- amorphous InGaZnO4 of low density (4.75 g/cm³), Ga atom (neighbours O at 1.83, 1.85 and 1.86 Å; H at 1.69 Å; nearest metal In at 2.97 Å; 1.69 Å from the defect) at an O vacancy holding two H (charge +2; as one H on metal and a hydroxyl; the missing O was bonded to 2 In, 1 Ga and 1 Zn; nearest metals Ga at 1.9 Å, In at 2.2 Å, In at 2.6 Å, Zn at 2.6 Å and Zn at 3.5 Å): HSE06 ΔSCF on r2SCAN geometries (remark: not checked against measurements; a learned potential made the glass; without the cell's charged background, about 0.2 eV higher per unit of positive charge) Ga 2p binding energy relative to the average for gallium in the defect-free film 0.48 eV